First-principles data

PET-MAD-S 1.6 (machine-learned potential) run on LiCdF3 (lithium cadmium fluoride) (Pm-3m) (remark: without LO-TO splitting) finished: ω_max(Γ) = 489 cm-1
DFT-r2SCAN run on ZrNbN2 (zirconium niobium nitride) (P4/mmm) (remark: without LO-TO splitting) finished: ω_max(Γ) = 518 cm-1
DFT (LDA) run on KBiF4 (potassium bismuth fluoride) (R-3m) (remark: without LO-TO splitting) finished: ω_max(Γ) = 436 cm-1
PBEsol+D3(BJ) run on BP (boron phosphide), nanosheet (remark: without LO-TO splitting) finished: ω_max(Γ) = 977 cm-1
DFT-r2SCAN run on half-Heusler HfPdSn (F-43m) (remark: without LO-TO splitting) finished: ω_max(Γ) = 191 cm-1
DFT-PBEsol run on Sr2SnTiO6 (strontium tin titanium oxide) (I4/m) (remark: without LO-TO splitting) finished: ω_max(Γ) = 784 cm-1
DFT (LDA) run on antiperovskite Ti3AlN, +3% strain along the [110] axis, no transverse cell relaxation (remark: without LO-TO splitting) finished: ω_max(Γ) = 666 cm-1
DFT (LDA) run on Se1 Te1 Zn2 (P3m1) (remark: without LO-TO splitting) finished: ω_max(Γ) = 222 cm-1